Calculated properties

V_As near the Al2O3/GaAs(001) interface (Ga-terminated GaAs), IF 1, upper cation-terminated (001) GaAs face against Al2O3, depth 7.6 Å in GaAs, NN: 4 Ga by HSE06 (remark: one site in one model; the defect moves or rebonds away from this site) -> total spin magnetic moment (q = -2) 1 Bohr magnetons, minimum gallium–gallium separation across the vacancy in the -2 charge state 2.51 Å, largest atomic Hirshfeld spin population, on Ga, charge state -2 0.20 Bohr magnetons